Computed values

crystal	system	theory	remark	result
hydroxylated (1̄11) face of monoclinic-phase HfO₂ bearing 2.3 terminal and 2.3 bridging OH groups per square nanometer	surface O atom (bonded to Hf, and to Ti of the adsorbate; accepting an H bond from O; level with the adsorbate-free surface's top heavy atom) beside the adsorbed product of the step O-H* + Ti(OiPr)4 → O-Ti(OiPr)3* + iPrOH, θ = 0.76 nm⁻²	PBEsol ΔSCF on r2SCAN+rVV10 geometries	its lab check passed, but had no case like this; the product may have lower forms	BE(O 1s) relative to E_vac of the surface prior to adsorption (single-line experimental calibration) 535.17 eV; O 1s binding energy shift relative to the substrate peak -0.18 eV
surface-hydroxylated (0001) α-Al₂O₃ (areal density of bridging OH = 15.3 nm⁻²)	O atom (in C2H6AlO3; bonded to 2 O) of the adsorbed product of the step O-AlMe2* + O3 → O-AlMe(CH2-OOOH)* (earlier: AlMe3 monomer binds at O-H and loses Me as CH4), θ = 0.73 nm⁻²	PBEsol ΔSCF on r2SCAN+rVV10 geometries	its lab check passed, but had no case like this; the product may have lower forms; less sure, as electrons probably drifted into a level that the hole pulls down	BE(O 1s) relative to E_vac of the surface prior to adsorption (single-line experimental calibration) 538.31 eV; O 1s binding energy shift relative to the substrate peak 3.97 eV
α-cristobalite SiO2(101) with 4.9 single silanols per nm²	surface O atom (bonded to H and Si, and to Al of the adsorbate; level with the adsorbate-free surface's top heavy atom) beside the adsorbed product of the step O-AlCl2* + H2O → O-AlCl(OH)* + HCl (earlier: AlCl3 monomer binds at O-H and loses Cl as HCl), coverage 0.61 per nm²	r2SCAN ΔSCF on r2SCAN+rVV10 geometries	its lab check passed, but had no case like this; the product may have lower forms	BE(O 1s) relative to E_vac of the surface prior to adsorption (single-line experimental calibration) 540.33 eV; O 1s binding energy shift relative to the substrate peak 2.36 eV; initial-state contribution to the O 1s core-level shift relative to the substrate peak 1.98 eV; relaxation contribution to the O 1s chemical shift with respect to the substrate peak 0.38 eV
bare Pnma-NiSi(010) (shortest cell edge along b)	O atom (bonded to N, and to Si of the surface) of intact adsorbed N2O, θ = 0.89 nm⁻²	PBEsol ΔSCF on r2SCAN+rVV10 geometries	its lab check passed, but had no case like this; the thin slab distorts; the surface is metastable, as it has a lower form; at best metastable, as a reacted form is lower; a bond of the surface opens	binding energy E_b of the oxygen 1s level with respect to the Fermi energy after calibration to one experimental line 531.24 eV
clean (100)-oriented MgO surface	surface O atom (bonded to H and 5 Mg; donating an H bond to Cl; 0.1 Å above the adsorbate-free surface's top heavy atom) beside reacted HCl (split into Cl (on Mg) and H (on O)), θ = 0.71 nm⁻²	PBEsol ΔSCF on r2SCAN+rVV10 geometries	its lab check passed, but had no case like this; other products may be lower	BE(O 1s) relative to E_vac of the surface prior to adsorption (single-line experimental calibration) 536.01 eV; O 1s binding energy shift relative to the substrate peak 1.97 eV
clean, distorted cubic TaN(100) surface	O atom (in CHO2; bonded to C, and to Ta of the surface; one of 2 alike) of reacted HCOOH (split into CHO2 (on Ta) and H (on N)), θ = 0.65 nm⁻²	r2SCAN ΔSCF on r2SCAN+rVV10 geometries	its lab check passed, but had no case like this; the thin slab distorts; the surface is metastable, as it has a lower form; the slab is probably too thin, so it may be 0.4 eV off; other products may be lower	binding energy E_b of the oxygen 1s level with respect to the Fermi energy after calibration to one experimental line 532.63 eV
bare Cu(111)	O atom (in CO; bonded to C) of the adsorbed product of the step Mo(CO)6 → Mo(CO)5* + CO*, coverage 1.14 per nm²	r2SCAN ΔSCF on r2SCAN+rVV10 geometries	its lab check passed, but had no case like this; the product may have lower forms	binding energy E_b of the oxygen 1s level with respect to the Fermi energy after calibration to one experimental line 531.34 eV
hydrogen-passivated Si(111) surface with one H per outermost Si atom	O atom (in Cl2HMoO2; bonded to Mo) of reacted MoO2Cl2 (split into Cl2MoO (on H and Si) and O (on Si)), θ = 0.87 nm⁻²	r2SCAN ΔSCF on r2SCAN+rVV10 geometries	its lab check passed, but had no case like this; other products may be lower; less sure, as electrons probably drifted into a level that the hole pulls down	BE(O 1s) relative to E_vac of the surface prior to adsorption (single-line experimental calibration) 535.69 eV
gaseous tetramethoxotitanium (Ti(OMe)4)	O atom (bonded to C and Ti; one of 4 alike), isolated-molecule calculation	HSE06 ΔSCF on r2SCAN+rVV10 geometries	-	O 1s core-electron binding energy (CEBE) relative to vacuum after calibration to a single measured line 536.91 eV; XPS chemical shift of O 1s vs. O bonded to 2 H in H₂O(g) -2.99 eV
amorphous Al2O3 between Mo(110) electrodes with 6.2 more O per nm²	O atom (bonded to 1 Si at 1.63 Å and 2 Al at 1.78 to 2.00 Å; bonded to the added Si; 3.3 Å into the amorphous Al2O3 from the electrode's outer plane) at Si on Al's site (2.9 Å into the amorphous Al2O3 from the electrode's outer plane) in a stack	LAK ΔSCF on r2SCAN geometries	atoms' shifts narrowly missed their lab check; one small model of the interface; the stack has a lower, rebuilt form; includes a wider rearrangement of the stack; the oxide's binding energies are probably too high	binding energy of the oxygen 1s core level from the Fermi energy, calibrated using one experimental line 533.37 eV
clean W(110)	O atom (bonded to C and Hf, and to W of the surface; one of 3 alike) of intact adsorbed Hf(OMe)4, θ = 0.88 nm⁻²	r2SCAN ΔSCF on r2SCAN+rVV10 geometries	its lab check passed, but had no case like this	binding energy E_b of the oxygen 1s level with respect to the Fermi energy after calibration to one experimental line 531.67 eV
GaAs(110), with one OH on each top Ga and one H on each top As	O atom (in ClMoO2; bonded to Mo; one of 2 alike) of the adsorbed product of the step O-H* + MoO2Cl2 → O-MoO2Cl* + HCl, coverage 0.74 per nm²	PBEsol ΔSCF on r2SCAN+rVV10 geometries	its lab check passed, but had no case like this; the surface is metastable, as it has a lower form; the product may have lower forms; less sure, as electrons probably drifted into a level that the hole pulls down	BE(O 1s) relative to E_vac of the surface prior to adsorption (single-line experimental calibration) 535.76 eV
clean Rh(111)	O atom (bonded to N) of intact adsorbed NO, θ = 1.01 nm⁻²	PBEsol ΔSCF on r2SCAN+rVV10 geometries	-	binding energy E_b of the oxygen 1s level with respect to the Fermi energy after calibration to one experimental line 530.84 eV
monoclinic HfO2(010) between TiN(001) electrodes with 3.7 more O per nm²	O atom (bonded to 1 Ti at 1.77 Å and 1 Hf at 1.93 Å with an angle of 145°; 2.9 Å from the defect's centre; 1.8 Å into the monoclinic HfO2(010) from the electrode's outer plane) at Al on Hf's site (3.3 Å into the monoclinic HfO2(010) from the electrode's outer plane) in a stack	LAK ΔSCF on r2SCAN geometries	atoms' shifts narrowly missed their lab check; one small model of the interface; the oxide's binding energies are probably too high	binding energy of the oxygen 1s core level from the Fermi energy, calibrated using one experimental line 529.70 eV
clean (100)-oriented TiN surface	O atom (bonded to C, and to Ti of the surface) of intact adsorbed acetone, θ = 0.86 nm⁻²	PBEsol ΔSCF on r2SCAN+rVV10 geometries	its lab check passed, but had no case like this	binding energy E_b of the oxygen 1s level with respect to the Fermi energy after calibration to one experimental line 530.56 eV
bare w-ZnO(101̄0)	surface O atom (bonded to 3 Zn, and to Hf of the adsorbate; level with the adsorbate-free surface's top heavy atom) beside the adsorbed product of the step Hf(NEtMe)4 → Hf(NEtMe)3* + NEtMe*, θ = 0.75 nm⁻²	r2SCAN ΔSCF on r2SCAN+rVV10 geometries	its lab check passed, but had no case like this; the product may have lower forms	BE(O 1s) relative to E_vac of the surface prior to adsorption (single-line experimental calibration) 535.26 eV; O 1s binding energy shift relative to the substrate peak -0.21 eV; initial-state contribution to the O 1s core-level shift relative to the substrate peak -0.31 eV; relaxation contribution to the O 1s chemical shift with respect to the substrate peak 0.10 eV